Simulation summary

Q: What does PET-OMat-S (machine-learned potential) give for antiperovskite Co$_{3}$InN?
A: The lowest q = 0 optical phonon frequency ν$_{opt}$ (minus sign if imaginary) is 160.4 1/cm.

Task: estimate the r2SCAN meta-GGA result for TiSi3O8 [P-4].
Answer: formation energy -3.04 eV/atom